DFT results

thallous chloride (TlCl) (Pm-3m, cubic) by PBEsol -> ΔH_f -1.0 eV/atom [measured: formation enthalpy -204.1 kJ/mol (298 K)]